Task: estimate the B2GP-PLYP-D3(BJ)//ωB97X-D3(BJ) result for gaseous Sc(MeCp) (name: (methylcyclopentadienyl)scandium) (remark: the singlet is spin-contaminated, so the true gap is probably about twice this).
Answer: relative electronic energy of the singlet (triplet = 0) 0.14 eV

Q: What does PBE0-D3(BJ)//ωB97X-D3(BJ) give for gaseous Ta(NEt2)2⁻ (triplet, anion of: bis(diethylamido)tantalum) (remark: the singlet is spin-contaminated, so the true gap is probably about twice this; a ground state's spin is unsure)?
A: The relative electronic energy of the singlet (triplet = 0) is 0.21 eV.

Task: estimate the B2GP-PLYP-D3(BJ)//ωB97X-D3(BJ) result for gaseous MoOCl3⁻ (triplet, anion of: trichlorooxomolybdenum) (remark: the singlet is spin-contaminated, so the true gap is probably about twice this).
Answer: relative electronic energy of the singlet (triplet = 0) 0.29 eV

Q: What does ωB97M-V//ωB97X-D3(BJ) give for gaseous Ti(SH)⁻ (triplet, anion of: (sulfanyl)titanium) (remark: the singlet is spin-contaminated, so the true gap is probably about twice this)?
A: The relative electronic energy of the singlet (triplet = 0) is 0.43 eV.

Task: estimate the ωB97M-V//ωB97X-D3(BJ) result for gaseous Zr(SH)2 (name: bis(sulfanyl)zirconium) (remark: the singlet is spin-contaminated, so the true gap may differ much; a ground state's spin is unsure).
Answer: relative electronic energy of the singlet (triplet = 0) 0.02 eV

Task: estimate the B2GP-PLYP-D3(BJ)//ωB97X-D3(BJ) result for gaseous RhF2⁻ (triplet, anion of: rhodium difluoride) (remark: the singlet is spin-contaminated, so the true gap is probably about twice this).
Answer: relative electronic energy of the singlet (triplet = 0) 0.59 eV

Task: estimate the B2GP-PLYP-D3(BJ)//ωB97X-D3(BJ) result for gaseous P(NH2) (name: amidophosphorus) (remark: the singlet is spin-contaminated, so the true gap may differ much; a ground state's spin is unsure).
Answer: relative electronic energy of the singlet (triplet = 0) 0.03 eV

Q: What does ωB97M-V//ωB97X-D3(BJ) give for gaseous Si(NMe2)⁻ (triplet, anion of: (dimethylamido)silicon) (remark: the singlet is spin-contaminated, so the true gap may differ much; a ground state's spin is unsure)?
A: The relative electronic energy of the singlet (triplet = 0) is 0.04 eV.

Task: estimate the B2GP-PLYP-D3(BJ)//ωB97X-D3(BJ) result for gaseous RuMeF2⁻ (triplet, anion of: difluoro(methyl)ruthenium) (remark: the singlet is spin-contaminated, so the true gap is probably about twice this).
Answer: relative electronic energy of the singlet (triplet = 0) 0.45 eV

Q: What does PBE0-D3(BJ)//ωB97X-D3(BJ) give for gaseous WOF⁻ (triplet, anion of: fluorooxotungsten) (remark: the singlet is spin-contaminated, so the true gap is probably about twice this; a ground state's spin is unsure)?
A: The relative electronic energy of the singlet (triplet = 0) is 0.26 eV.

Q: What does PBE0-D3(BJ)//ωB97X-D3(BJ) give for gaseous IrBr4⁻ (triplet, anion of: iridium tetrabromide) (remark: the singlet is spin-contaminated, so the true gap is probably about twice this)?
A: The relative electronic energy of the singlet (triplet = 0) is 0.25 eV.

Q: What does PBE0-D3(BJ)//ωB97X-D3(BJ) give for gaseous RhCl(NH2)⁻ (triplet, anion of: amidochlororhodium) (remark: the singlet is spin-contaminated, so the true gap is probably about twice this)?
A: The relative electronic energy of the singlet (triplet = 0) is 0.26 eV.

Task: estimate the ωB97M-V//ωB97X-D3(BJ) result for gaseous VO(OiPr)2⁻ (triplet, anion of: diisopropoxooxovanadium) (remark: the singlet is spin-contaminated, so the true gap may differ much).
Answer: relative electronic energy of the singlet (triplet = 0) 0.16 eV

Q: What does r2SCAN-D4//ωB97X-D3(BJ) give for gaseous RhFCl2 (name: dichlorofluororhodium)?
A: The relative electronic energy of the singlet (triplet = 0) is 0.42 eV and the electronic energy of the S = 2 state relative to the S = 1 state is 0.38 eV.

Task: estimate the B2GP-PLYP-D3(BJ)//ωB97X-D3(BJ) result for gaseous MoCl3(OMe) (name: trichloro(methoxo)molybdenum) (remark: the singlet is spin-contaminated, so the true gap is probably about twice this).
Answer: relative electronic energy of the singlet (triplet = 0) 0.36 eV

Q: What does PBE0-D3(BJ)//ωB97X-D3(BJ) give for gaseous IrF (name: iridium monofluoride) (remark: the singlet is spin-contaminated, so the true gap is probably about twice this)?
A: The relative electronic energy of the singlet (triplet = 0) is 0.31 eV.